compound, case, theory, remark, "log10 of an upper bound on the rate constant in s⁻¹ at 300 °C, in 100 Pa of N2"
gas-phase reaction Al(N(CH3)2)2(Me-amd) → Al(N(CH3)2)2 + Me-amd, "Me-amd: N,N'-dimethylacetamidinate", a collision-limit estimate on CCSD(T)//PBE0-D3(BJ) with Lindemann falloff, not checked against measurements; the program warned about an electronic state, -24.0
gas-phase reaction NbCp(CO)4 → Nb(CO)4 + Cp, -, a collision-limit estimate on ωB97M-V//PBE0-D3(BJ) with Lindemann falloff, not checked against measurements, -21.9